S_C with additional H in the near-interface region of SiO₂/4H-SiC(112̄0), 2.2 Å into the 4H-SiC from interface 1 / HSE06 (remark: one site in one model; this method missed its lab check) / isotropic C1̄3 HFC of the atom with the most spin, q = +2 58.9 MHz